Crystal & Symmetry & System & Theory & Remark & Result \\
\hline
MgCuO2 & Cmme & Ag replacing Cu, site fraction 1/8 & HSE & doubtful: the cells may differ in a second way, such as a distortion that only some of them made, so their differences needn't come from the stated change & density of states within about 0.4 eV of the Fermi level 0.077 states/eV per atom \\
Nb6Mo5Rh & C2/m & neutral Nb vacancy (next to 6 Mo and 2 Rh), 24 atoms per supercell, pure elements as reference & r²SCAN & - & defect formation energy 4.33 eV \\
(11-20) CsCrTe2 surface & R-3m & slab thickness = 8.3 Å & r²SCAN & - & electron affinity 3.29 eV \\
AuSnSb & F-43m & - & optB88-vdW & doubtful & density of states within about 0.4 eV of the Fermi level 0.515 states/eV per atom \\